Computed values

r²SCAN ΔSCF on r²SCAN+rVV10 geometries predicts that a Xe atom (no bond to the surface) of reacted XeF2 (split into Xe (with no bond to the surface) and 2 × F (on Ti)) on TiN(111) with a full NH adlayer extending the nitrogen sublattice (surface coverage 1.08 nm⁻²) (remark: not checked against measurements; an idealized termination; other products may be lower) has a Xe 3d5/2 binding-energy shift excluding final-state relaxation, with the pre-adsorption surface work function added (reference: Xe bonded to 2 F in gas-phase XeF2) of -4.32 eV.